Simulation summary

Q: What does PET-OMat-S (machine-learned potential) give for tellurium (Pm-3m, No. 221) (+4.5% [110]/[001] shear strain)?
A: The energy relative to the unstrained cell is 2.157 meV/atom and the shear stress is 0.518 GPa.

Task: estimate the r²SCAN result for W2MoCrN4 (P-3m1) (-0.75% uniaxial strain along [11-20]) (remark: doubtful).
Answer: density of states within about 0.2 eV of the Fermi level 0.419 states/eV per atom

Task: estimate the PBE result for fcc iron (remark: not the ground state; doubtful: the run may have ended in a false, metastable or unconverged electronic or spin state).
Answer: density 8.774 g/cm³, mean distance to the nearest neighbour 2.463 Å, lattice constant a 3.484 Å and mean distance from the Fe site to its 12 nearest neighbours 2.463 Å
Measurements on it find a density of 7.65 g/cm³ (γ, fcc, high-temperature phase) and a = 3.63 Å (γ, fcc, phase stable above 906 C).

Task: estimate the r2SCAN+D3(BJ) result for In<sub>2</sub>S<sub>6</sub>Zn<sub>3</sub> (P3m1, No. 156) (ε_[1-100] = +2.25%, uniaxial).
Answer: mean transverse strain -0.696 %

Q: What does PBE give for MnO<sub>6</sub>Zn<sub>5</sub> (Cm, No. 8) (remark: not the ground state)?
A: The density is 5.282 g/cm³, the mean distance to the nearest neighbour is 2.004 Å, the lattice constant a is 12.09 Å, the lattice constant b is 3.294 Å, the lattice constant c is 7.804 Å and the β of the conventional cell is 104.8 °.

Task: estimate the LDA result for low cristobalite (silica) (ε_[001] = +2%, uniaxial).
Answer: computed band gap 5.39 eV
In experiments on unstrained SiO2 (phase not stated), the band gap is 9.0 eV (indirect).

Task: estimate the PBE result for tetragonal strontium carbide (I4/mmm, No. 139) (ε_[110] = +3%, uniaxial).
Answer: computed smallest direct gap 2.479 eV

Q: What does rev-vdW-DF2 give for Mn<sub>2</sub>P<sub>2</sub>S<sub>3</sub>Se<sub>3</sub> (R3, No. 146)?
A: The energy of formation is -0.34 eV/atom.

Task: estimate the PBE result for AlGaNSb (Pc).
Answer: volume 18.6 Å³/atom

Task: estimate the LDA result for B2 ZrPd (Pm-3m).
Answer: volume 17.6 Å³/atom

Q: What does r2SCAN+D3(BJ) give for TaWS2Te2 (Cm) (+3% uniaxial strain along [010])?
A: The longest distance from W to its first shell of neighbours is 2.746 Å and the mean transverse strain is -0.561 %.

Q: What does PBE give for In3AlO6 (R3) (-2.4% uniaxial strain along [0001]) (remark: doubtful)?
A: The hole mass (harmonic mean over directions) is 2.470 m_e.

Task: estimate the PBEsol result for a sheet of Mo<sub>2</sub>S<sub>3</sub>Se (ε = +2.4% along the shortest lattice translation, zero transverse strain).
Answer: energy relative to the unstrained cell 6.327 meV/atom and uniaxial stress, positive in tension 2.962 N/m

Task: estimate the PBE+D3(BJ) result for Hf<sub>5</sub>S<sub>2</sub>Se<sub>8</sub> (P-3m1, No. 164) (P-3m1 chemical order, 10% hetero-pairs).
Answer: volume 23.7 Å³/atom

Q: What does PBEsol give for Co<sub>2</sub>FP (R-3m, No. 166) (at p = 4 GPa)?
A: The lattice constant a is 2.649 Å, the lattice constant c is 19.44 Å, the density is 7.078 g/cm³, the mean distance to the nearest neighbour is 2.202 Å, the shortest distance from P to its first shell of neighbours is 2.175 Å and the longest distance from P to its first shell of neighbours is 2.175 Å.

Task: estimate the SevenNet-l3i5 (machine-learned potential) result for CuGaO<sub>6</sub>Zn<sub>4</sub> (P2/m, No. 10).
Answer: volume 10.4 Å³/atom